DFT results

With RPBE//r2SCAN+rVV10, we obtain for the reaction O-Sn(NMe2)3* + N2H4 → O-Sn(NMe2)2(NHNH2)* + HNMe2 (co-reactant's ligand exchange; following O-H* + Sn(NMe2)4 → O-Sn(NMe2)3* + HNMe2; the grafted Sn is bonded to one O of the surface) on α-cristobalite SiO2(101) at a hydroxyl coverage of 4.9 nm⁻² (one OH per silanol Si) (A_cell = 1.63 nm²) (remark: not checked against measurements) a ΔE_ads of the pre-reaction complex (negative when bound) of 0.00 eV, a reaction energy from separated reactants to separated products of -0.24 eV, a net energy change from isolated reactants to isolated products at the most favorable site examined of -0.28 eV, an energy of reaction with all products still adsorbed, relative to the isolated reactants of 0.03 eV and a desorption energy of the gas-phase product of -0.27 eV.